Ga5AlP2Sb4 in C2, -2.4% biaxial strain in the (001) plane by r2SCAN meta-GGA → longest distance from P to its first shell of neighbours 2.388 Å, strain normal to the (001) plane 2.032 %
Cr1 P4 V3 in Pm, #6, ε_biax = +2% in the (001) plane by r2SCAN meta-GGA → longest distance from P to its first shell of neighbours 2.910 Å, strain normal to the (001) plane -1.324 %
C7H5P in Pc, #7, +1% axial strain in the [010] direction by HSE06+D3 → longest distance from P to its first shell of neighbours 1.720 Å
Ba2 In1 P2 in Cmc21, #36, ε_biax = +1% in the (001) plane by r2SCAN meta-GGA → longest distance from P to its first shell of neighbours 2.676 Å, strain normal to the (001) plane -0.897 %
In2AlP3 in C2/m, +0.75% biaxial strain in the (001) plane by r2SCAN meta-GGA → longest distance from P to its first shell of neighbours 2.800 Å, strain normal to the (001) plane -0.709 %
Al2 B3 In3 P8 in P222, #16, ε_biax = +1% in the (010) plane by r2SCAN meta-GGA → longest distance from P to its first shell of neighbours 2.483 Å, strain normal to the (010) plane -0.950 %
FrNa2LiCu2P2 in C2/m, at 1 GPa by DFT (PBEsol) → longest distance from P to its first shell of neighbours 2.441 Å, change in volume -6.268 %
Ba4 P1 Rh1 in C2/m, #12, ε_biax = +1.6% in the (001) plane by r2SCAN meta-GGA → longest distance from P to its first shell of neighbours 3.166 Å, strain normal to the (001) plane -1.177 %
B3 In4 P7 in Imm2, #44, 3 GPa by r2SCAN meta-GGA → longest distance from P to its first shell of neighbours 2.101 Å, change in volume -2.966 %
ordered LaCuAs0.75P0.25 in Imm2, #44, 1.5 GPa by r2SCAN meta-GGA → longest distance from P to its first shell of neighbours 2.326 Å, change in volume -1.558 %
P4SO6 in P21/c, at 3 GPa by r2SCAN+D3(BJ) → longest distance from P to its first shell of neighbours 1.686 Å, change in volume -14.57 %
Be3 Ge4 Mg1 P8 in C2, #5, ε_biax = -0.75% in the (001) plane by HSE06 hybrid DFT → longest distance from P to its first shell of neighbours 2.421 Å, strain normal to the (001) plane 0.400 %
TiSb3P in Pm, +3% uniaxial strain along [010] by r2SCAN meta-GGA → longest distance from P to its first shell of neighbours 2.758 Å, mean transverse strain -1.144 %
C10H22MnN4O16P4 in P-1, #2, 5 GPa by r2SCAN+rVV10 → longest distance from P to its first shell of neighbours 1.570 Å, change in volume -12.59 %
As2 Ni8 P1 in C2/m, #12, ε_biax = +1.6% in the (001) plane by r2SCAN meta-GGA → longest distance from P to its first shell of neighbours 2.278 Å, strain normal to the (001) plane -1.963 %
C12H28NiP2Se4 in P21/c, at 4.5 GPa by r2SCAN+rVV10 → longest distance from P to its first shell of neighbours 1.817 Å, change in volume -18.52 %